Simulation summary

We ran r²SCAN+rVV10 on a Nb atom (bonded to 5 Cl, and to O of the surface) of intact adsorbed NbCl5 on (111) surface of iridium with 25% of its fcc hollows occupied by oxygen in a 2×2 superstructure (adsorbate coverage of 0.98 per nm²) (remark: partly dissociated, with a bond stretched by over 18%; at best metastable, as a reacted form is lower; a bond of the surface opens) and found that its shortest bond length Nb-Cl is 2.27 Å, its longest bond length Nb-Cl is 2.70 Å, its bond length Nb-O (to the surface) is 1.80 Å and its height above the adsorbate-free surface's top heavy atom is 2.4 Å.